CoF(NH2)⁺ + F + 2e⁻ channel in electron ionization of gaseous CoF2(NH2) | B2GP-PLYP-D3(BJ)//ωB97X-D3(BJ) (remark: not checked against measurements; a ground state's spin is unsure) | thermochemical threshold Eth(0 K) 12.53 eV
gas-phase dissociative electron attachment e⁻ + Zr(vinyl)(OMe)3 → Zr(vinyl)(OMe)2 + OCH3⁻ | ωB97M-V//ωB97X-D3(BJ) (remark: not checked against measurements) | thermochemical threshold Eth(0 K) 3.43 eV
AsBr2⁺ + Cl + 2e⁻ channel in electron ionization of gaseous AsClBr2 | r2SCAN-D4//ωB97X-D3(BJ) (remark: not checked against measurements) | thermochemical threshold Eth(0 K) 11.51 eV
gas-phase dissociative ionization e⁻ + SiMe2Ph → SiMePh⁺ + CH3 + 2 e⁻ | r2SCAN-D4//ωB97X-D3(BJ) (remark: not checked against measurements) | thermochemical threshold Eth(0 K) 9.88 eV